First-principles data

Compound, System, Method, Remark, Result
gas-phase reaction AlH2(tBu) → AlH2 + tBu, -, a collision-limit estimate on r2SCAN-D4//PBE0-D3(BJ), not checked against measurements, log₁₀ of the upper-bound high-pressure-limit rate coefficient in s⁻¹ at 200 °C -9.1; log₁₀ of the upper-bound high-pressure-limit rate coefficient in s⁻¹ at 300 °C -4.3; log₁₀ of the upper-bound high-pressure-limit rate coefficient in s⁻¹ at 400 °C -0.9
amorphous InGaZnO4 of low density (4.75 g/cm³), "O atom (bonded to 2 Ga and 1 Zn; 3.38 Å from the defect) at an O vacancy holding two H (charge +2; as one H on metal and a hydroxyl; the missing O was bonded to 2 In and 1 Zn; nearest metals In at 2.0 Å, Zn at 2.5 Å, Zn at 2.8 Å, Zn at 3.7 Å and Ga at 4.0 Å)", HSE06 on r2SCAN geometries, such values missed their lab check; a learned potential made the glass; includes a lasting rearrangement of the glass, C_Q (e²qQ/h) of ¹⁷O 4.35 MHz
"layered hexagonal GaN alloyed with La (8.33% of the cation sublattice), flat layers imposed", "-3% biaxial strain relative to the wurtzite phase's (0001) plane, one Ga₄₄La₄N₄₈ SQS cell", r2SCAN+rVV10, -, Bader charge of Ga (average) 1.62 e; Bader charge of La (average) 1.88 e; Bader charge of N (average) -1.65 e
antipolar orthorhombic (Pbca) ZrO2 with Y on 6.25% of the cation sites and Ta on 6.25% of the cation sites, "clamped to the polar phase's (001) plane at -2% biaxial strain, in its own lowest orientation, one quasi-random Zr28Y2Ta2O64 cell", r2SCAN+rVV10, not checked against measurements, energy relative to the polar o-phase (Pca2_1) film -43.2 meV per formula unit
amorphous SiOCN with 11% H (modelled as Si40O40N18C10H14), "reaction Si-O + H2 → Si-H + H-O of one molecule with one Si-O bond, at one 1.63 Å bond picked as typical, with the attacked Si bonded to 2 O, 1 N and 1 C, and the leaving O to 2 Si at an angle of 126° to the bond, in the product", r2SCAN+rVV10, the glass is a bond-switching model; the attacked bond doesn't fully break, interatomic distance from the attacked Si center to the leaving-group O 1.97 Å; internuclear distance r between the target silicon and the molecule's hydrogen atom that attacks it 1.49 Å; d(H_attacking–H_transferred) 1.97 Å; d(O_leaving–H_transferred) 0.99 Å
"aqueous SiF₃-OSi(OH)F₂ + OH⁻ reaction (Si–O cleavage, SiO₂ cluster model)", "microsolvated by 3 extra waters, 1 mol/L etchant, associative route", ωB97M-V/SMD//B3LYP-D4, this method missed its lab check, "electronic energy of the entrance-channel complex relative to the separated-reactant asymptote -116.5 kJ/mol; electronic energy ΔE of the first intermediate (an adduct) with the separated reactants as zero -145.4 kJ/mol; TS2 electronic energy (3 × H transfer, vs. free reactants) -136.6 kJ/mol; ΔE_elec of INT2 (adduct) vs. separated reactants -188.0 kJ/mol; electronic energy of TS3 (Si–O bond formation) relative to separated reactants -160.1 kJ/mol; electronic energy of INT3 (adduct) relative to the separated reactants -173.2 kJ/mol"
"aqueous conversion of [Cu(C4H13N3)(H2O)]⁺ (roughly tetrahedral, singlet, ligand bound by 3 amine N) to [Cu(C4H13N3)(H2O)2]⁺ (seesaw, singlet, ligand bound by 2 amine N)", "balanced by liquid water; ligand, in any protonation state: diethylenetriamine", LC-ωPBE-D3(BJ)/SMD//B3LYP-D4 with no outer waters, not checked against measurements, change in standard Gibbs free energy at 25 °C 23.0 kJ/mol
an O vacancy in amorphous In-Ga-Zn oxide (In:Ga:Zn = 4:1:1), 174-atom sample no. 5, HSE06 (relaxed in HSE06) + transition-state theory with r2SCAN prefactors, a learned potential made the glass; not checked against measurements; the highest saddle's energy is only estimated; a lower path may be missing, "common logarithm of the defect's diffusion coefficient in cm² s⁻¹, charge state +2, 100 °C -22.2; common logarithm of the defect's diffusion coefficient in cm² s⁻¹, charge state +2, 200 °C -17.5; common logarithm of the defect's diffusion coefficient in cm² s⁻¹, charge state +2, 300 °C -14.5; common logarithm of the defect's diffusion coefficient in cm² s⁻¹, charge state +2, 400 °C -12.4"
NiAl(100) slab with one As atom substituted at the Ni site 1.4 Å below its Al-terminated surface, -, BEEF-vdW on rescaled rev-vdW-DF2 geometries, "the same calculation in rev-vdW-DF2 missed its lab check on pure metals; metastable, as the impurity lies over 1 eV lower away from the site", energy of the impurity at this site relative to the same kind of site 4.3 Å deep (negative means more stable here) -0.36 eV
non-crystalline In–Ga–Zn oxide with [In]:[Ga]:[Zn] = 1:3:2, "Ga atom (bonded to 4 O; 2.50 Å from the defect) at interstitial H (charge +1; as a hydroxyl; nearest metals Zn at 2.5 Å, In at 2.5 Å, Ga at 2.5 Å, Zn at 2.6 Å and In at 2.7 Å)", r²SCAN, "not checked against measurements; a learned potential made the glass; without the cell's charged background, about 0.2 eV higher per unit of positive charge; with the core hole its sign may differ", "Ga 1s binding energy shift in the initial-state approximation, relative to the Ga mean in the pristine film 0.17 eV; Ga 1s binding energy shift in the initial-state approximation, relative to the same atom without the defect -0.14 eV"
alpha-GaN, "B dopant on a Ga site, lowest formation energy configuration for each q", r²SCAN, not checked against measurements, "lowest principal value of the force dipole tensor at defect charge q = 0 (positive when it dilates the crystal) -16.3 eV; second-largest principal component of the elastic dipole tensor for charge state 0 (positive if the defect expands the lattice) -16.3 eV; elastic dipole tensor, max. principal value (q = 0, > 0 for expansion) -15.9 eV"
the aqueous cleavage of the Si-Ge bond of SiH(GeH3)F-GeH3 (a cluster model of SiGe) by F⁻, "3 further explicit waters, etchant at 1 mol/L, an alternative to the lowest path found, associative path", PBE0-D3(BJ)/SMD//B3LYP-D4, "this method missed its lab check; rough, as a constrained structure stands in for a saddle; ωB97M-V's barriers for Ge and SiGe are far above those from measured etch rates", largest free energy barrier at 25 °C measured from the reactants or any preceding minimum 51.6 kJ/mol